DFT results

- Hf3S2Se3Te in Cm: optB86b-vdW (remark: doubtful: it includes the strain energy of another functional's geometry) heat of formation -1.38 eV per atom
- KCl2 in C2/m: hybrid DFT (HSE06) heat of formation -1.38 eV per atom
- Mg4CuIn in C2/c: hybrid DFT (HSE06) (remark: doubtful: it includes the strain energy of another functional's geometry) heat of formation -0.09 eV per atom
- ScGe3 in Cmcm: DFT (r2SCAN) heat of formation -0.39 eV per atom
- LaAuO in R-3m: DFT-LDA (remark: doubtful: it includes the strain energy of another functional's geometry) heat of formation -2.28 eV per atom
- Pd3PtP2Te6 in P-3m1: r2SCAN+D3(BJ)-ATM heat of formation -0.23 eV per atom
- Ni4Cu4AlIn5 in Amm2: DFT (PBEsol) heat of formation -0.06 eV per atom
- MgZr3 in R-3m: PET-MAD-S 1.6 (machine-learned potential) heat of formation 0.06 eV per atom